Computed values

a free-standing (11-20) film of 6 cation layers cut from α (corundum, R-3c) Al2O3, indexed on a 4.8 × 4.8 × 13.0 Å cell, with 5 H2O taken up on each face per 36 Å² cell
functional: r2SCAN+rVV10
remark: not checked against measurements
surface stress along the cell's 5.12 Å edge (positive if tensile): -4.41 N/m
surface stress perpendicular to the cell's 5.12 Å edge (positive if tensile): -1.83 N/m
magnitude of the shear surface stress along the cell's 5.12 Å edge: 0.22 N/m